According to r2SCAN+rVV10 on rev-vdW-DF2 geometries, an ordered monolayer of the amine C10H6F17N (R-NH2 → RNH2*, R = 1H,1H,2H,2H-perfluorodecyl) on pristine (110) face of NiAl (remark: this kind of calculation missed its lab check) has a most stable coverage by energy per molecule (among 2.47, 2.89 and 3.46) of 2.89 molecules/nm².
According to r2SCAN+rVV10 on rescaled r2SCAN geometries, interstitial P (P_i) diffusion in NbAl3 (I4/mmm, No. 139) (remark: not checked against measurements) has a classical (001) in-plane migration barrier (no ZPE) of 0.71 eV and a diffusion barrier in the (001) plane with r2SCAN zero-point correction of 0.68 eV.
At the RPBE-D3//r2SCAN+rVV10 level, HfCp(NMe2)3 adsorbed on α-cristobalite SiO2(101) with 4.9 F per nm² (non-dissociative adsorption, θ = 0.61 nm⁻²) (remark: not checked against measurements) shows a ΔE_ads (negative means binding) of -0.57 eV.
According to HSE06 ΔSCF on r2SCAN geometries, a Zn atom (neighbours O at 2.01, 2.07 and 2.21 Å; H at 1.63 and 1.79 Å; nearest metal Ga at 2.95 Å; 1.63 Å from the defect) at an O vacancy holding two H (charge 0; as two H on metals; the missing O was bonded to 2 Ga and 2 Zn; nearest metals Zn at 1.7 Å, Ga at 2.0 Å, Ga at 2.2 Å, Zn at 2.4 Å and Zn at 3.5 Å) in amorphous ternary oxide containing gallium and zinc in a mole ratio of 2 to 1 (remark: not checked against measurements; a learned potential made the glass) has a XPS chemical shift ΔEb of the Zn 2p level relative to its mean in the defect-free film of 0.18 eV.
According to rev-vdW-DF2, HCl* → Cl* + H* on Si/Ti-terminated Ti5Si3(0001) (remark: the program warned about an electronic state; the saddle is mainly another motion than the bond's breaking) has a Cl-H bond length in the transition state (breaking bond) of 1.31 Å, an imaginary frequency of the transition state (magnitude, rigid slab) of 162 cm-1, a net adsorbate charge at the transition state from Bader analysis of -0.03 e and a ZPVE correction to the forward barrier height of -0.02 eV.
At the HSE06 ΔSCF on r2SCAN+rVV10 geometries level, a surface Si atom (bonded to Cl and 2 Si, and to O of the adsorbate; 1.9 Å below the adsorbate-free surface's top heavy atom) beside reacted HCHO (inserted into a surface Si-Si bond) on dimerized Si(100) (2×1) with a monolayer of Cl, one on each dimer atom (at a coverage of 0.85/nm²) (remark: other products may be lower) shows a binding energy Eb of the silicon 2p3/2 level with respect to the vacuum level of the surface without adsorbates (calibrated to one measured line) of 106.58 eV and a ΔBE(Si 2p3/2) vs. the substrate peak of 1.51 eV.
At the ωB97M(2) with measured sublimation enthalpies level, the reaction NiCp(NO)(g) + 1/2 (CH3)3CNH2(g) → Ni(s) + 9/4 C2H4(g) + 3/2 HCN(g) + CO(g) (remark: the same calculation in ωB97M-V missed its lab check) shows a ΔH_298K for the reaction of 1.80 eV.
According to r2SCAN molecular dynamics, the recoil ejection of Al from the surface of clean Al(100) surface (0 K, 1.27 nm² cell, one trajectory: Al kicked outward along the normal with 12.36 eV, 12 Al-Al bonds to the surface, 2.03 Å below the topmost atom) has a restoring force on the aluminum atom at t = 118.74 fs of 0.66 eV/Å and a restoring force on the aluminum atom at t = 135.32 fs of 0.61 eV/Å.
At the PBEsol on HSE06 geometries level, Nb on Zr's site next to Y on Zr's site in monoclinic ZrO2 (P21/c) (charge -1, spin 1/2, about C1 symmetry, nucleus: O with 1 Nb at 2.02 Å and 2 Zr at 2.09 to 2.14 Å, 2.02 Å from the atom with the most spin) shows a ¹⁷O Fermi contact term of 3.88 MHz, an anisotropic ¹⁷O hyperfine coupling constant b (A∥ = a + 2b) of -3.06 MHz, a ¹⁷O NQCC of -1.38 MHz and a Voronoi spin population of the atom of 0.030 electrons.
At the r2SCAN ΔSCF on r2SCAN+rVV10 geometries level, a surface Zn atom (bonded to 4 O; 1.4 Å below the adsorbate-free surface's top heavy atom) beside the adsorbed product of the step OH* + NH3 → NH2* + H2O on (0001)-oriented wurtzite-phase ZnO, surface-hydroxylated to 5.6 bridging OH groups/nm² (at a coverage of 0.92/nm²) (remark: the slab has an unscreened polarization field; the slab's own field lowers the top's lines by roughly 0.2 eV against the substrate's; its calibration, in a metal, may not carry over; the product may have lower forms) shows a binding energy Eb of the zinc 2p3/2 level with respect to the vacuum level of the surface without adsorbates (calibrated to one measured line) of 1024.77 eV.
According to PBEsol on rescaled r2SCAN geometries, a free-standing 0.56 nm diameter [100] nanowire of TiAl (P4/mmm, No. 123) (indexed on the four-atom cell, periodic unit of 6 atoms (Al3Ti3), 300 K, current along the nanowire) (remark: not checked against measurements; functionals differ widely on its moments) has a ballistic conductance of 1.59 G₀, an area-specific ballistic conductance G_bal/A of 0.516 ×10¹⁵ S/m², a per-area ballistic conductance ratio (G/A)/(G/A)_bulk of 0.576, a σ/σ_bulk in the constant relaxation time approximation with τ = τ_bulk of 0.328 and a majority-spin fraction of the ballistic conductance of 69 %.
At the DFT-r2SCAN level, Ge-alloyed polar Pca2₁ Hf0.75Zr0.25O2 with Ge on 3.12% of cation sites (σ = 0, one Hf23Zr8GeO64 SQS supercell, coherent polarization reversal with polar/spacer layer exchange) (remark: the same calculation in r2SCAN+rVV10 missed its lab check; another path to the same state is lower; real films switch at far lower fields) shows an intrinsic Ec from the steepest slope of the path (forward) of 12.3 MV/cm and an intrinsic coercive field from the maximum slope of the switching path, backward of 11.3 MV/cm.
At the DFT-r2SCAN level, an In atom (bonded to 5 O; 2.85 Å from the defect) at an O vacancy holding one H (charge -1; as H on metal; the missing O was bonded to 4 In; nearest metals In at 1.7 Å, In at 2.4 Å, In at 2.4 Å, In at 2.8 Å and Zn at 3.4 Å) in amorphous ternary oxide containing indium and zinc in a mole ratio of 5 to 1 (remark: such values missed their lab check, which had only other elements; a learned potential made the glass; metals trap two of the electrons, and in HSE06 such forms are almost never as stable as charge +1) shows a nuclear quadrupole interaction constant C_Q(¹¹⁵In) of -314 MHz and an EFG asymmetry parameter η of 0.38.
At the G0W0@ωB97X-D3(BJ)//ωB97X-D3(BJ) level, gaseous La(NH2)(NEtMe)2 (name: amidobis(ethylmethylamido)lanthanum) (remark: not checked against measurements) shows a vertical ionization energy from occupied level 19 (counted from the HOMO, degenerate levels as one) of 23.2 eV, a vertical ionization energy from occupied level 20 (counted from the HOMO, degenerate levels as one) of 23.7 eV, a vertical ionization energy from occupied level 21 (counted from the HOMO, degenerate levels as one) of 24.2 eV, a vertical ionization energy from occupied level 22 (counted from the HOMO, degenerate levels as one) of 24.6 eV, a vertical ionization energy from occupied level 23 (counted from the HOMO, degenerate levels as one) of 25.3 eV and a vertical ionization energy from occupied level 24 (counted from the HOMO, degenerate levels as one) of 26.8 eV.
According to DFT-r2SCAN, Ca migration by the vacancy mechanism in W (Pm-3n) (on W's site, paired with a vacancy of W) has a net atomic charge of Ca from Bader analysis, lowest-energy state of 1.20 e, a magnetic moment of Ca in the lowest-energy state of 0 Bohr magnetons, a ΔV_rel (ground state) of -0.9 Å^3 and a shortest Ca-W distance in the lowest-energy state of 2.71 Å.
According to rev-vdW-DF2, one tungsten atom incorporated on the silicon sublattice of TiSi at 3.4 Å below the Si/Ti-terminated (210) face (setting with a > c > b) (remark: this method missed its lab check on pure metals) has a W_Si defect formation energy with chemical potentials from solid W and solid Si of 3.08 eV and a solute segregation energy (zero at the corresponding site 5.0 Å deep, negative where this site is more stable) of -0.09 eV.